Within r2SCAN, a Si vacancy near the interface of SiO2 on 4H-SiC(11-20) (5.3 Å into the 4H-SiC from interface 2, at a site bonded to 4 C) (remark: one site in one model; a metastable level in HSE06; the defect moves or rebonds away from this site; the same calculation in HSE06 missed its lab check) is found to have a defect level (+1/-1) above E_V of 4H-SiC of 1.35 eV.